Computed values

RuAl in Pm-3m, randomly placed interstitial B atoms, 11.8 per 100 lattice sites by GGA-PBEsol → shortest distance from B to the nearest B 3.01 Å, shortest distance from B to the nearest Al 1.93 Å, shortest distance from B to the nearest Ru 2.00 Å, shortest distance from Al to the nearest Al 2.34 Å, shortest distance from Al to the nearest Ru 2.36 Å, shortest distance from Ru to the nearest Ru 2.81 Å